First-principles data

Na2Ca2Rh3H12 (space group Fmmm); DFT-PBEsol; e-ph-limited resistivity at 300 K, minimised over current direction: 3.40 μΩ cm; resistivity anisotropy ρ_max/ρ_min: 1.10; electron-phonon resistivity at 77 K in the Ziman approximation: 0.31 μΩ cm; phonon-limited (1/ρ)(dρ/dT) at T = 300 K: 0.627 % per K; Drude transport lifetime τtr at T = 300 K: 71.6 fs; ħω_p (PBEsol): 4.41 eV
Cd5Sb2Br4 (space group I-4); r²SCAN+rVV10; calculated density: 5.26 g/cm3; E_hull (compound itself excluded from the hull): 56 meV atom⁻¹; atomization energy per atom: 2.20 eV per atom
SnBeF4 (space group P21/m); a symmetry test for piezoelectricity; magnitude of d33 along [001]: 0.0 pC/N; maximum thickness-extensional electromechanical coupling k_t²: 0.0 %; d33,max: 0.0 pC/N; piezoelectric coefficient e33 along the direction of its maximum: 0.00 C m⁻²; largest transverse piezoelectric stress coefficient e31,f of a film clamped in plane: 0.00 C m⁻²; maximum piezoelectric voltage constant g33: 0 mV m/N
BiTlP2S6 (space group P21); at 0 K, r²SCAN+rVV10; max. clamped EO coefficient rij: 22.18 pm/V; n³r^S in the optimum orientation: 433.6 pm/V; highest ratio of constant-strain n³r to relative permittivity along the field: 15.01 pm/V
HgLi4P2 (space group Immm); r²SCAN+rVV10; frequency of the softest optical mode at the Brillouin-zone center: -79 cm^-1; highest zone-centre vibrational frequency including the LO shift: 485 cm^-1
Hg2As3Br (space group C2/c); r²SCAN+rVV10; electron band mass: 0.37 mₑ
In4BaI6 (space group I4/mmm); r²SCAN+rVV10; net magnetic moment μ: 0.00 μB/atom
NaLuSe2O8 (space group C2/m); DFT-HSE06; calculated minimum direct band gap: 5.85 eV; calculated density: 4.27 g/cm3; E_hull (compound itself excluded from the hull): 13 meV atom⁻¹